SnGe2 [Pnnm, no. 58]
functional: LDA (VWN)
D(E) averaged from about 0.2 eV below to about 0.2 eV above E_F: 0.464 states/eV per atom

Sn2Al2Mg4CaSr [Amm2, no. 38]
functional: DFT (LDA)
D(E) averaged from about 0.2 eV below to about 0.2 eV above E_F: 0.284 states/eV per atom

BaPdAs [P-6m2]
functional: r²SCAN-L
D(E) averaged from about 0.2 eV below to about 0.2 eV above E_F: 0.672 states/eV per atom
Fermi velocity averaged over the Fermi surface: 4.151 10⁵ m/s

GaZn2Sc3 [P-3m1, no. 164], +1.6% biaxial strain in the (0001) plane, other dimensions held
functional: HSEsol+SOC
D(E) averaged from about 0.2 eV below to about 0.2 eV above E_F: 0.510 states/eV per atom
energy relative to the unstrained structure: 6.716 meV/atom
mean in-plane normal stress in the tension-positive convention: 3.449 GPa